First-principles data

1. V12CoGe3 in #47: r2SCAN average net Bader charge per V atom 0.47 e, average net Bader charge per Co atom -1.46 e, average net Bader charge per Ge atom -1.41 e
2. La4B2N5 in #12: r2SCAN average net Bader charge per La atom 1.82 e, average net Bader charge per B atom 1.26 e, average net Bader charge per N atom -1.96 e
3. Rb3CaAs2O6 in P-3m1: r2SCAN average net Bader charge per Rb atom 0.84 e, average net Bader charge per Ca atom 1.64 e, average net Bader charge per As atom 1.78 e, average net Bader charge per O atom -1.29 e
4. MgAgGa6 in Cmmm: r2SCAN average net Bader charge per Mg atom 1.59 e, average net Bader charge per Ag atom -0.42 e, average net Bader charge per Ga atom -0.19 e